Formula & Symmetry & Method & Result \\
\hline
GaInNb$_{2}$Pd$_{4}$ & Pmmm, #47 & optB88-vdW & density of states within about 0.4 eV of the Fermi level 0.651 states/eV per atom \\
Cl$_{6}$CsMgTl & P312, #149 & DFT-PBEsol & volume 33 Å³/atom \\